Computed values

La-Pd-Hg compound LaPdHg (P$\bar{6}$2m), r2SCAN structure by r2SCAN + SOC -> mean Fermi velocity 3.94 ×10⁵ m/s